First-principles data

| crystal | symmetry | lab value | method | heat of formation [eV atom⁻¹] |
|---|---|---|---|---|
| lithium calcium phosphate | I-4, no. 82 | - | r2SCAN+rVV10 | -2.9 |
| alpha-sodium metaaluminate | - | NaAlO2 (Pna21): formation enthalpy -1133.1 kJ/mol (298 K) | r2SCAN | -2.8 |
| Br2CSc2 | R-3m, no. 166 | - | optB86b-vdW | -1.4 |
| hcp Hf | P63/mmc | - | r2SCAN | 0.0 |